r²SCAN+SOC run on TaNbWMo in I4/mmm, tetragonal finished: density of states N(E) averaged over approximately EF ± 0.4 eV = 0.716 states/eV per atom, E_mix (ref. Ta2WMo and Nb2WMo, both P4/mmm) = -0.089 meV atom⁻¹
LDA run on MgRh2NiC in P4/mmm, tetragonal, -2.4% biaxial strain parallel to (110) finished: volume per atom = 11.7 Å3/atom